Simulation summary

r2SCAN gives HfTaCo₂ (No. 225) a magnetic moment per atom of 0.73 μ_B/atom.